Task: estimate the r²SCAN+SOC result for the (010) surface of TiPtSi2 (space group Pmn21) (5.6 Å film).
Answer: computed VBM–CBM gap 0.00 eV

Q: What does PBEsol+DMFT give for TaNb2Mn3 (space group P4/mmm)?
A: The largest persistent d-electron local moment in the paramagnet is 0.127 μB, the maximum equal-time d-shell moment is 1.837 μB and the quasiparticle mass renormalization is 1.233.

Q: What does PBEsol give for TiNbPt6 (space group P4/mmm)?
A: The mean density of states in a window of roughly ±0.4 eV centred on E_F is 1.057 states/eV per atom.

Q: What does SevenNet-0 (machine-learned potential) give for the point defect Ga_i⁰ in ScGa3Al2N6 (space group R3) (48-atom cell, from the pure elements)?
A: The defect formation energy is 5.11 eV.

Q: What does PBEsol give for a neutral Li vacancy (site 6 of 6) in Li6CuB4O10 (space group P1) (42-atom cell, from the pure elements)?
A: The defect formation energy is 2.59 eV.

Q: What does AM05+U+SOC give for the point defect K_Cs in Cs2NpBr6 (space group Fm-3m) (1 in 8) (remark: doubtful: the moment doesn't fit the electron count, so bands are partly filled on this k-mesh)?
A: The cell spin magnetic moment is 10.32 μB, the maximum site-projected spin moment is 2.841 μB and the max. abs. orbital moment on a single atom is 3.938 μB.

Q: What does optB88-vdW give for a LaCO(010) slab (space group C2/m) (4.0 Å film)?
A: The electron affinity (EA) is 1.63 eV.

Task: estimate the SOGGA result for the (10-10) facet of PdF3 (palladium(II,IV) fluoride) (space group P321) (15.6 Å film).
Answer: mean density of states in a window of roughly ±0.2 eV centred on E_F 0.605 states/eV per atom

Q: What does MS-PBEl give for the point defect Pd_Te⁰ in PdGeTe (space group P2_13) (24-atom cell, from the pure elements) (remark: doubtful: it includes the strain energy of another functional's geometry)?
A: The defect formation energy is 1.57 eV.

Task: estimate the MS2 result for β′-NbRu.
Answer: computed VBM–CBM gap 0.00 eV

Q: What does r2SCAN give for the point defect Bi_Te (site 4 of 4) in Zn2SeTe (space group P3m1) (1 in 12)?
A: The unit-cell parameter a is 4.155 Å, the lattice parameter c is 27.47 Å, the average bond length at the dopant site (4 nearest neighbors) is 2.639 Å and the change in average atomic volume is 0.180 %.

Q: What does PBEsol give for the point defect V_Al⁰ in BaAu2AlSn (space group P4/nmm) (30-atom cell, from the pure elements)?
A: The defect formation energy is 1.41 eV.

Task: estimate the PBEsol result for the point defect V_Pd⁰ (site 4 of 7) in Fe3Pd13 (space group Amm2) (32-atom cell).
Answer: mean density of states in a window of roughly ±0.4 eV centred on E_F 0.969 states/eV per atom, spin polarisation near the Fermi level -32.37 %, cell spin magnetic moment 27.78 μB and maximum site-projected spin moment 3.352 μB

Task: estimate the HSE06 result for YAgSnPbS4 (space group P2/m).
Answer: computed VBM–CBM gap 1.27 eV

Task: estimate the PET-MAD-S 1.6 (machine-learned potential) result for the point defect N_B in YIr3B2 (space group P6/mmm) (1 in 12).
Answer: substitutional energy 2.04 eV

Task: estimate the rVV10 result for the point defect V_S⁰ (site 2 of 6) in WMo3S6Te2 (space group Pm) (24-atom cell).
Answer: computed largest eigenvalue gap in the neighborhood of the Fermi level 0.241 eV and computed E_gap (HOMO-LUMO) 0.241 eV

Q: What does PBEsol give for Tl4CdHgSe4 (space group P2/m)?
A: The formation energy per atom is -0.24 eV/atom.

Task: estimate the PET-MAD-S 1.6+D3(BJ) (machine-learned potential) result for La2SeF2Cl2 (space group R-3m) (remark: without LO-TO splitting).
Answer: highest Γ-point phonon frequency 308 1/cm

Q: What does r²SCANh give for the point defect As_P (site 3 of 4) in PtSi4P4 (space group P1) (25% As)?
A: The computed largest eigenvalue gap in the neighborhood of the Fermi level is 0.559 eV and the computed E_gap (HOMO-LUMO) is 0.559 eV.

Q: What does r2SCAN give for the point defect Te_Pb⁰ (next to 1 S, 3 Se and 2 Te) in Pb4SSe2Te (space group P2/m) (32-atom cell, from the pure elements) (remark: doubtful: the cells may differ in a second way, such as a distortion that only some of them made, so their differences needn't come from the stated change)?
A: The defect formation energy is 1.88 eV.

Task: estimate the PBEsol result for the point defect V_As⁰ in SrScAs (space group P4/nmm) (48-atom cell).
Answer: mean density of states in a window of roughly ±0.4 eV centred on E_F 0.974 states/eV per atom

Q: What does WC give for a TlHfSe2Cl(100) slab (space group P2_1/m) (8.2 Å film)?
A: The computed minimum direct band gap is 1.540 eV.

Q: What does DD-RSH-CAM give for the point defect S_Se in Mg3HgSe4 (space group P-43m) (1 in 16)?
A: The computed largest eigenvalue gap in the neighborhood of the Fermi level is 2.874 eV and the computed E_gap (HOMO-LUMO) is 2.874 eV.

Q: What does r2SCAN give for a film, in (110) orientation, of PdAl2 (about 15 Å thick, with Si for the outermost Al)?
A: The workfunction is 4.89 eV.

Task: estimate the HSE06+D3 result for a 2D slab of ScSbSeTe2 (space group C2/m) (1 layer).
Answer: mean nearest-neighbour (NN) spacing 2.754 Å, z_max − z_min of the atomic positions 6.905 Å, unit-cell parameter a 4.035 Å and unit-cell edge length b 7.349 Å

Task: estimate the r2SCAN result for a neutral S-on-Se antisite (next to 1 Hg and 3 Zn) in HgZn2SSe2 (space group P3m1) (24-atom cell, from the pure elements).
Answer: defect formation energy -0.12 eV

Task: estimate the rev-vdW-DF2 result for Zn4Sb3PI4 (space group Cm).
Answer: median energy of optical transitions 3.901 eV and ΔH_mix relative to ZnSbI (Cmcm) and ZnPI (Cmcm) 1.254 meV per atom

Task: estimate the LDA result for CoAg (space group P-3m1).
Answer: mean density of states in a window of roughly ±0.4 eV centred on E_F 1.007 states/eV per atom, spin polarisation near the Fermi level -67.47 % and maximum site-projected spin moment 1.730 μB

Q: What does r2SCAN give for a Sr8Ca(001) slab (space group I4/mmm) (8.8 Å film)?
A: The surface energy is 0.38 J/m².

Q: What does r²SCAN+rVV10 give for the (010) surface of Co3Si (space group Cmcm) (11.0 Å film) (remark: doubtful: it includes the strain energy of another functional's geometry)?
A: The surface energy is 2.68 J/m².

Task: estimate the r2SCAN result for a Co2Pt(100) slab (space group C2/m) (11.6 Å film).
Answer: workfunction 4.72 eV

Task: estimate the HISS result for a Sr2Zr3O8(110) slab (space group C2/m) (5.6 Å film) (remark: doubtful: it includes the strain energy of another functional's geometry).
Answer: surface energy 1.10 J/m²